crystal & system & theory & remark & result \\
\hline
free-standing (101) slab of polar orthorhombic (Pca21) HfO2 with 8 cation layers & Ps along c, 1×2 surface mesh, O²⁻ added to and removed from the positive and negative faces respectively, 1 each per 73 Å² cell & one-shot HSE06 on r2SCAN+rVV10 orbitals and geometries & not checked against measurements & specific surface energy (mean of both faces) 1.76 J m⁻²; ΔE vs. bulk monoclinic (P21/c) 570.5 meV per cation; energy of the uncleaved crystal above the bulk monoclinic phase (space group P21/c) 71.9 meV per cation; energy change relative to the bare film per pair of surface charges added (negative = favorable) -1.592 eV; change in ionization potential relative to the bare film (from the bulk VBM, averaged over both surfaces) 0.09 eV \\
unsupported (100) nanosheet comprising 8 cationic layers of t-ZrO2 (P42/nmc) & indexed with a = 3.6 Å, b = 3.6 Å, c = 5.2 Å, O adatoms in a peroxo configuration, 3 per 37 Å² cell on each face & r2SCAN on r2SCAN+rVV10 geometries & not checked against measurements; it may have no barrier to the lower form; only metastable & specific surface energy (mean of both faces, relative to the crystal and free O2 at 0 K) 2.23 J m⁻²; energy with respect to the bulk monoclinic (P21/c) phase and isolated O2 at 0 K 730.2 meV per cation; magnitude of the vacuum-level step across the film 0.00 eV \\